1. pristine (100) facet of Cu, ordered monolayer of the phosphonic acid C11H23O3P (R-PO(OH)2 → RPO3H* + ½ H2, R = undec-10-enyl): BEEF-vdW on rev-vdW-DF2 geometries (remark: this kind of calculation missed its lab check; at one density or more, a proton has passed between the heads, so the equation gives their average form) packing density with the lowest energy per molecule (out of 3.94, 4.51 and 5.26) 4.51 molecules/nm²
2. pristine NiAl(110), ordered monolayer of the carboxylic acid C12H25NO2 (R-COOH → RCOO* + ½ H2, R = 11-aminoundecyl): rev-vdW-DF2 (remark: this kind of calculation missed its lab check) packing density with the lowest energy per molecule (out of 3.46 and 4.33) 4.33 molecules/nm²
3. pristine (111) facet of Pt, ordered monolayer of the alkyne C8H6 (R-C≡CH → RCC* + ½ H2, R = phenyl): BEEF-vdW on rev-vdW-DF2 geometries (remark: this kind of calculation missed its lab check; at one density or more, includes a rearrangement of the surface) packing density with the lowest energy per molecule (out of 3.75, 4.28 and 5) 3.75 molecules/nm²
4. bare rutile TiO₂(110), ordered monolayer of the thiol C11H24OS (R-SH → RS* + H*, R = 11-hydroxyundecyl, H* on a surface anion): BEEF-vdW on rev-vdW-DF2 geometries (remark: this kind of calculation missed its lab check; sensitive to the slab's thickness; at one density or more, not every molecule is bonded to the surface; at one density or more, protons moved, so the layer isn't quite the equation's product) packing density with the lowest energy per molecule (out of 2.61, 3.49 and 5.23) 2.61 molecules/nm²
5. bare Au(111), ordered monolayer of the phosphonic acid C7H9O3P (R-PO(OH)2 → RPO3H* + ½ H2, R = benzyl): optB88-vdW on rev-vdW-DF2 geometries (remark: this kind of calculation missed its lab check; without the herringbone reconstruction) packing density with the lowest energy per molecule (out of 3.43, 3.92 and 4.58) 3.43 molecules/nm²
6. pristine MgO(100), ordered monolayer of the thiol C4H10S (R-SH → RS* + H*, R = butyl, H* on a surface anion): optB88-vdW on rev-vdW-DF2 geometries (remark: this kind of calculation missed its lab check; at one density or more, protons moved, so the layer isn't quite the equation's product) packing density with the lowest energy per molecule (out of 3.25, 3.79 and 4.55) 4.55 molecules/nm²
7. clean monoclinic WO₃(001), ordered monolayer of the thiol C11H25NS (R-SH → RS* + H*, R = 11-aminoundecyl, H* on a surface anion): r²SCAN+rVV10 on rev-vdW-DF2 geometries (remark: this kind of calculation missed its lab check; at one density or more, protons moved, so the layer isn't quite the equation's product) packing density with the lowest energy per molecule (out of 1.84 and 3.69) 3.69 molecules/nm²
8. pristine GaN(10-10), ordered monolayer of the amine C6H7N (R-NH2 → RNH2*, R = phenyl): r²SCAN+rVV10 on rev-vdW-DF2 geometries (remark: this kind of calculation missed its lab check; at one density or more, protons moved, so the layer isn't quite the equation's product) packing density with the lowest energy per molecule (out of 2.43, 3.04 and 4.06) 3.04 molecules/nm²
9. pristine (10-10) facet of Ru, ordered monolayer of the amine C6H7N (R-NH2 → RNH2*, R = phenyl): r²SCAN+rVV10 on rev-vdW-DF2 geometries (remark: this kind of calculation missed its lab check; at one density or more, a ring has leant over, and binds through its carbons) packing density with the lowest energy per molecule (out of 3.49 and 4.36) 3.49 molecules/nm²